According to DFT (r2SCAN), Y2Pd2Pt4P (I4/mmm) has a unscreened plasma energy of free electrons of 4.48 eV, a least unscreened plasma energy over polarisations of 2.82 eV, a lowest plasmon of 11.42 eV, a plasmonic quality −ε1/ε2 at 633 nm of 0.01, a sunlight absorbed by an opaque piece of 42 % and a daylight through a 10 nm film of 29 %.
At the DFT (r2SCAN) level, Ag$_{2}$Zn$_{3}$ (No. 71) shows a unscreened plasma energy of free electrons of 8.95 eV, a least unscreened plasma energy over polarisations of 8.07 eV, a lowest plasmon of 9.08 eV, a plasmonic quality −ε1/ε2 at 633 nm of 1.7, a sunlight absorbed by an opaque piece of 15 % and a daylight through a 10 nm film of 25 %.
At the DFT (r2SCAN) level, Ni5Ga2Sb (I4/mmm) shows a unscreened plasma energy of free electrons of 3.98 eV, a least unscreened plasma energy over polarisations of 3.36 eV, a lowest plasmon of 17.25 eV, a plasmonic quality −ε1/ε2 at 633 nm of 0.47, a sunlight absorbed by an opaque piece of 38 % and a daylight through a 10 nm film of 34 %.
According to DFT (r2SCAN), LaHfIr2Al (I-4m2) has a unscreened plasma energy of free electrons of 3.76 eV, a least unscreened plasma energy over polarisations of 3.09 eV, a lowest plasmon of 14.32 eV, a sunlight absorbed by an opaque piece of 45 %, a daylight through a 10 nm film of 26 % and a width of hyperbolic range of 0.00 eV.
At the DFT (r2SCAN) level, Ta6RuRh5 (Immm) shows a unscreened plasma energy of free electrons of 6.09 eV, a least unscreened plasma energy over polarisations of 5.41 eV, a lowest plasmon of 10.14 eV, a sunlight absorbed by an opaque piece of 36 %, a daylight through a 10 nm film of 15 % and a width of hyperbolic range of 0.00 eV.
At the DFT (r2SCAN) level, Ni$_{2}$Bi$_{3}$ (No. 167) shows a unscreened plasma energy of free electrons of 4.15 eV, a lowest plasmon of 15.79 eV, a plasmonic quality −ε1/ε2 at 633 nm of 0.36, a sunlight absorbed by an opaque piece of 31 %, a daylight through a 10 nm film of 18 % and a width of hyperbolic range of 0.00 eV.
According to DFT (r2SCAN), LuNi4B (P6/mmm) has a unscreened plasma energy of free electrons of 3.80 eV, a least unscreened plasma energy over polarisations of 3.02 eV, a lowest plasmon of 15.15 eV, a plasmonic quality −ε1/ε2 at 633 nm of 0.22, a sunlight absorbed by an opaque piece of 36 % and a daylight through a 10 nm film of 20 %.
At the DFT (r2SCAN) level, TiTa2Ge2 (P4/mbm) shows a unscreened plasma energy of free electrons of 2.51 eV, a least unscreened plasma energy over polarisations of 2.41 eV, a lowest plasmon of 19.99 eV, a plasmonic quality −ε1/ε2 at 633 nm of 0.01, a sunlight absorbed by an opaque piece of 44 % and a daylight through a 10 nm film of 24 %.
At the DFT (r2SCAN) level, Y2AgZnAs2O2 (P-4m2) shows a unscreened plasma energy of free electrons of 3.18 eV, a least unscreened plasma energy over polarisations of 0.47 eV, a lowest plasmon of 1.66 eV, a width of clear window above plasmon of 0.00 eV, a sunlight absorbed by an opaque piece of 66 % and a daylight through a 10 nm film of 87 %.
According to DFT (r2SCAN), CoPdPt (No. 63) has a unscreened plasma energy of free electrons of 5.44 eV, a least unscreened plasma energy over polarisations of 4.67 eV, a plasmonic quality −ε1/ε2 at 633 nm of 0.52, a sunlight absorbed by an opaque piece of 30 %, a daylight through a 10 nm film of 16 % and a width of hyperbolic range of 0.00 eV.
According to r2SCAN+rVV10, La$_{2}$PS (No. 166) has a unscreened plasma energy of free electrons of 4.47 eV, a lowest plasmon of 1.58 eV, a width of clear window above plasmon of 0.55 eV, a sunlight absorbed by an opaque piece of 55 %, a daylight through a 10 nm film of 74 % and a width of hyperbolic range of 0.00 eV.
According to DFT (r2SCAN), SrNiPdAs$_{2}$ (No. 119) has a unscreened plasma energy of free electrons of 4.68 eV, a least unscreened plasma energy over polarisations of 4.18 eV, a lowest plasmon of 12.94 eV, a plasmonic quality −ε1/ε2 at 633 nm of 0.09, a sunlight absorbed by an opaque piece of 47 % and a daylight through a 10 nm film of 39 %.
At the DFT (r2SCAN) level, Tm$_{2}$Ni$_{2}$Sn (No. 127) shows a unscreened plasma energy of free electrons of 4.23 eV, a least unscreened plasma energy over polarisations of 3.33 eV, a lowest plasmon of 15.30 eV, a plasmonic quality −ε1/ε2 at 633 nm of 0.11, a sunlight absorbed by an opaque piece of 40 % and a daylight through a 10 nm film of 25 %.
At the DFT (r2SCAN) level, Ca$_{6}$PtAg (No. 38) shows a unscreened plasma energy of free electrons of 3.15 eV, a least unscreened plasma energy over polarisations of 2.86 eV, a lowest plasmon of 9.16 eV, a plasmonic quality −ε1/ε2 at 633 nm of 1.4, a sunlight absorbed by an opaque piece of 30 % and a daylight through a 10 nm film of 56 %.
According to DFT (r2SCAN), NiCu$_{2}$Au (No. 47) has a unscreened plasma energy of free electrons of 5.83 eV, a least unscreened plasma energy over polarisations of 5.54 eV, a plasmonic quality −ε1/ε2 at 633 nm of 0.62, a sunlight absorbed by an opaque piece of 33 %, a daylight through a 10 nm film of 26 % and a width of hyperbolic range of 0.00 eV.
At the r2SCAN+rVV10 level, BaYSe$_{2}$ (No. 160) shows a unscreened plasma energy of free electrons of 3.37 eV, a least unscreened plasma energy over polarisations of 2.48 eV, a lowest plasmon of 1.79 eV, an interband onset of 0.47 eV, a width of clear window above plasmon of 0.00 eV and a sunlight absorbed by an opaque piece of 65 %.
According to DFT (r2SCAN), La$_{3}$IrPt$_{2}$Ga$_{3}$ (No. 189) has a unscreened plasma energy of free electrons of 3.44 eV, a least unscreened plasma energy over polarisations of 3.10 eV, a lowest plasmon of 13.73 eV, a sunlight absorbed by an opaque piece of 44 %, a daylight through a 10 nm film of 30 % and a width of hyperbolic range of 0.00 eV.
According to DFT (r2SCAN), Fe$_{2}$PtAu (No. 123) has a unscreened plasma energy of free electrons of 6.49 eV, a least unscreened plasma energy over polarisations of 5.91 eV, a lowest plasmon of 22.65 eV, a plasmonic quality −ε1/ε2 at 633 nm of 0.42, a sunlight absorbed by an opaque piece of 35 % and a daylight through a 10 nm film of 24 %.
According to DFT (r2SCAN), SrZrZn4 (P6/mmm) has a unscreened plasma energy of free electrons of 3.52 eV, a least unscreened plasma energy over polarisations of 2.08 eV, a lowest plasmon of 12.12 eV, a sunlight absorbed by an opaque piece of 47 %, a daylight through a 10 nm film of 21 % and a width of hyperbolic range of 0.04 eV.
At the DFT (r2SCAN) level, MgHf3Co4 (R-3m) shows a unscreened plasma energy of free electrons of 3.92 eV, a least unscreened plasma energy over polarisations of 3.86 eV, a lowest plasmon of 17.69 eV, a sunlight absorbed by an opaque piece of 50 %, a daylight through a 10 nm film of 24 % and a width of hyperbolic range of 0.00 eV.
According to DFT (r2SCAN), La$_{4}$Ni$_{2}$InGe$_{4}$ (No. 12) has a unscreened plasma energy of free electrons of 2.22 eV, a least unscreened plasma energy over polarisations of 1.76 eV, a lowest plasmon of 13.70 eV, a sunlight absorbed by an opaque piece of 47 %, a daylight through a 10 nm film of 24 % and a width of hyperbolic range of 0.00 eV.
At the DFT (r2SCAN) level, Zr$_{5}$S$_{8}$ (No. 166) shows a unscreened plasma energy of free electrons of 3.62 eV, a least unscreened plasma energy over polarisations of 3.44 eV, a lowest plasmon of 19.92 eV, a sunlight absorbed by an opaque piece of 60 %, a daylight through a 10 nm film of 73 % and a width of hyperbolic range of 0.00 eV.
At the DFT (r2SCAN) level, Ni$_{2}$AuAl (No. 123) shows a unscreened plasma energy of free electrons of 5.45 eV, a lowest plasmon of 13.23 eV, a plasmonic quality −ε1/ε2 at 633 nm of 0.60, a sunlight absorbed by an opaque piece of 35 %, a daylight through a 10 nm film of 32 % and a width of hyperbolic range of 0.00 eV.
According to r2SCAN+rVV10, La$_{6}$As$_{3}$P$_{2}$Se (No. 12) has a unscreened plasma energy of free electrons of 2.85 eV, a least unscreened plasma energy over polarisations of 2.76 eV, a lowest plasmon of 0.87 eV, a width of clear window above plasmon of 0.38 eV, a sunlight absorbed by an opaque piece of 67 % and a daylight through a 10 nm film of 49 %.
At the DFT (r2SCAN) level, Y8BSe3S4 (R-3m) shows a unscreened plasma energy of free electrons of 3.03 eV, a least unscreened plasma energy over polarisations of 2.92 eV, a lowest plasmon of 17.26 eV, a plasmonic quality −ε1/ε2 at 633 nm of 0.46, a sunlight absorbed by an opaque piece of 51 % and a daylight through a 10 nm film of 64 %.
At the r2SCAN+rVV10 level, NbWSeS$_{3}$ (No. 6) shows a unscreened plasma energy of free electrons of 2.10 eV, a least unscreened plasma energy over polarisations of 0.39 eV, a lowest plasmon of 0.97 eV, an interband onset of 0.36 eV, a width of clear window above plasmon of 0.00 eV and a sunlight absorbed by an opaque piece of 68 %.
At the DFT (r2SCAN) level, InNbS$_{2}$ (No. 187) shows a unscreened plasma energy of free electrons of 3.12 eV, a least unscreened plasma energy over polarisations of 2.59 eV, a lowest plasmon of 19.43 eV, a sunlight absorbed by an opaque piece of 52 %, a daylight through a 10 nm film of 42 % and a width of hyperbolic range of 0.24 eV.
At the r2SCAN+rVV10 level, Sn$_{4}$Sb$_{2}$AsSe (No. 42) shows a unscreened plasma energy of free electrons of 5.34 eV, a least unscreened plasma energy over polarisations of 4.53 eV, a lowest plasmon of 15.19 eV, a plasmonic quality −ε1/ε2 at 633 nm of 0.24, a sunlight absorbed by an opaque piece of 30 % and a daylight through a 10 nm film of 13 %.
At the DFT (r2SCAN) level, Ca$_{2}$Pd$_{3}$Ga$_{4}$ (No. 64) shows a unscreened plasma energy of free electrons of 4.22 eV, a least unscreened plasma energy over polarisations of 3.87 eV, a lowest plasmon of 12.88 eV, a plasmonic quality −ε1/ε2 at 633 nm of 0.94, a sunlight absorbed by an opaque piece of 30 % and a daylight through a 10 nm film of 36 %.
According to DFT (r2SCAN), CuPt$_{4}$Se$_{8}$ (No. 216) has a unscreened plasma energy of free electrons of 2.68 eV, a lowest plasmon of 0.70 eV, a width of clear window above plasmon of 0.08 eV, a sunlight absorbed by an opaque piece of 58 %, a daylight through a 10 nm film of 26 % and a mean interband ε2 from 800 to 2500 nm of 5.5.
According to DFT (r2SCAN), YbHgSn (P63mc) has a unscreened plasma energy of free electrons of 2.24 eV, a least unscreened plasma energy over polarisations of 1.53 eV, a sunlight absorbed by an opaque piece of 45 %, a daylight through a 10 nm film of 11 % and a mean interband ε2 from 800 to 2500 nm of 25.
According to DFT (r2SCAN), LuCuSn (P63/mmc) has a unscreened plasma energy of free electrons of 3.69 eV, a least unscreened plasma energy over polarisations of 2.58 eV, a lowest plasmon of 14.29 eV, a plasmonic quality −ε1/ε2 at 633 nm of 0.31, a sunlight absorbed by an opaque piece of 45 % and a daylight through a 10 nm film of 35 %.